According to PET-MAD-S 1.6 (machine-learned potential), CsRbV2P4 (space group F-43m) has a shear modulus (Hill average) of 1.62 GPa, a Young's modulus (Hill average) of 4.82 GPa, an elastic constant C11 of 48.48 GPa, an elastic constant C12 of 47.99 GPa, an elastic constant C44 of 4.32 GPa and a Poisson's ratio (Hill average) of 0.483.